First-principles data

We ran DFT-r2SCAN on Ag2PbBr4 [Cmmm] and found that its electronic permittivity is 4.83, its lowest optical vibration is 13 cm⁻¹, its highest vibration at Γ, with the longitudinal shift is 145 cm⁻¹ and its frequency of Ag in step with its own copies is 57 cm⁻¹.

We ran DFT-r2SCAN on SnTi<sub>2</sub>BaO<sub>6</sub> [R3m] and found that its electronic permittivity is 6.04, its lowest optical vibration at Γ is 63 cm⁻¹, its highest vibration at Γ, with the longitudinal shift is 809 cm⁻¹ and its mean frequency of the polar vibrations is 73 cm⁻¹.